Computed values

crystal  method  Ti–Nb nearest-neighbour distance [angstrom]
single Ti-for-Nb substitution 3.3 Å under the terminating Si plane of NbSi2(10-12)  rev-vdW-DF2  3.21